r2SCAN with spin–orbit coupling run on L12 MnPd3 (space group Pm-3m) finished: magnetic anisotropy energy density = -0.070 MJ/m³, magneto-crystalline anisotropy energy E_MCA = -0.026 meV per magnetic atom
r²SCAN run on FeIr2Al4 (space group R-3m) finished: electric field gradient V_zz at Ir = 4.39 ×10²¹ V/m², EFG asymmetry parameter η at the Ir site = 0.00, Ir quadrupolar coupling constant C_Q (absolute value) = 86.7 MHz, maximum iridium nuclear quadrupole resonance (NQR) frequency = 43.3 MHz